At the r²SCANh level, a neutral H interstitial in Fr2MgH4 (I4/mmm) (35-atom cell) shows a calculated maximum gap around the Fermi energy of 2.389 eV, a calculated energy gap between occupied and unoccupied states of 1.478 eV and a total magnetization of the cell of 1 Bohr magnetons.
At the GGA-PBEsol level, Ir3Ge (I4/mcm, tetragonal) shows a volume per atom of 14.1 Å³ per atom.